Calculated properties

Formula & Symmetry & Theory & Volume [Å³ per atom] \\
\hline
ordered Cd$_{0.5}$Zn$_{0.5}$S & No. 156 & PET-MAD-S 1.6+D3(BJ) (machine-learned potential) & 22 \\